Computed values

1. diaspore (AlO(OH)): r2SCAN electron effective mass along a 0.41 m_e, electron mass parallel to the b-axis 0.42 m_e, electron effective mass along the c axis 0.42 m_e
2. ZnSbO2Br in P21/m: r2SCAN+rVV10 effective mass of electrons at an angle of 10° to the crystallographic a axis 0.51 m_e, electron effective mass at 10° from c* 0.74 m_e, electron mass parallel to the b-axis 3.7 m_e
3. Ba2AgTeO6 in No. 87: r2SCAN in-plane (ab) electron effective mass 2.7 m_e, electron effective mass along the c axis 6.1 m_e
4. Cm2TeS2 in No. 164: r2SCAN+rVV10 in-plane (ab) electron effective mass 1.6 m_e, electron effective mass along the c axis 1.3 m_e
5. Rb3BiNp2Te6 in No. 12: r2SCAN+rVV10 electron mass parallel to the b-axis 5.1 m_e, effective mass of electrons at an angle of 8° to the crystallographic a axis 6.0 m_e, electron effective mass at 8° from c* 18 m_e
6. PuBr3-type DyCl3: r2SCAN+rVV10 electron effective mass along a 0.89 m_e, electron mass parallel to the b-axis 1.1 m_e, electron effective mass along the c axis 1.6 m_e
7. Ca2PoF2 in No. 139: r2SCAN in-plane (ab) electron effective mass 0.74 m_e, electron effective mass along the c axis 41 m_e
8. C12H18N4O2 in No. 15: r2SCAN+rVV10 electron effective mass me* at 4° from c 2.6 m_e, electron mass parallel to the b-axis 4.8 m_e, me* (4° from a*) 7.2 m_e
9. NaIn4I5 in No. 87: r2SCAN+rVV10 in-plane (ab) electron effective mass 0.38 m_e, electron effective mass along the c axis 0.37 m_e
10. K2BaNp2S7 in I4/mmm: r2SCAN+rVV10 in-plane (ab) electron effective mass 5.3 m_e, electron effective mass along the c axis 39 m_e
11. CsCoTiSe3 in P21/m: r2SCAN+rVV10 electron mass parallel to the b-axis 0.51 m_e, electron effective mass me* at 9° from c 2.0 m_e, me* (9° from a*) 11 m_e
12. Rb3CuCl5 in No. 72: r2SCAN+rVV10 electron effective mass along the c axis 35 m_e, electron effective mass along a 39 m_e